| formula | space group | system | method | density of states within about 0.4 eV of the Fermi level [states/eV per atom] |
|---|---|---|---|---|
| trigonal BaYCu₂Ge₂ | P-3m1, No. 164 | neutral Ge vacancy, 24-atom cell | HLE17 | 0.395 |